DFT results

According to PBE, BaSbCl (space group Cc, monoclinic) (ε = +1.5% along [010], all other strain components zero) (remark: without LO-TO splitting) has a highest phonon wavenumber at q = 0 (without LO–TO splitting) of 115 cm⁻¹.